Simulation summary

* polar orthorhombic HfO2 [No. 29], substitutional strontium impurity at the hafnium site next to a substitutional scandium impurity at the hafnium site: DFT-HSE06 binding energy (positive if they attract) (Fermi level at mid-gap) -0.29 eV, binding energy (positive if they attract) (Fermi level at the conduction band's bottom) -0.29 eV, binding energy (positive if they attract) (between neutral defects) 0.68 eV